Calculated properties

Zr2MnIr2NiAl2 (space group P-4m2) by MACE-MPA-0 (machine-learned potential) => average volume per atom 15.6 Å³/atom
lanthanum niobium boride LaNbB<sub>4</sub> (space group P6/mmm) by PBEsol => average volume per atom 10.9 Å³/atom
TiW2S2Se4 (space group P3m1) by vdW-DF3-opt1 => average volume per atom 20.3 Å³/atom
La<sub>4</sub>RhAu<sub>2</sub>In intermetallic (space group R-3m) by MACE-MPA-0 (machine-learned potential) => average volume per atom 27.2 Å³/atom
barium cadmium bismuth antimonide Ba<sub>6</sub>CdBiSb (space group P-6) by SevenNet-0 (machine-learned potential) => average volume per atom 44.8 Å³/atom
barium lead titanium oxide BaPbTi<sub>2</sub>O<sub>6</sub> (space group Amm2) by SevenNet-l3i5 (machine-learned potential) (remark: doubtful: it relaxed to a cell whose proportions differ from the given one's by over 8%) => average volume per atom 14.1 Å³/atom
Hf<sub>2</sub>S<sub>2</sub>Se<sub>4</sub>Ta (space group P3m1), +1.6% uniaxial strain along [0001] by r²SCAN+rVV10 => average volume per atom 23.5 Å³/atom
Na<sub>2</sub>PSe<sub>4</sub>Tl (space group I-42m) by SevenNet-l3i5 (machine-learned potential) => average volume per atom 29.5 Å³/atom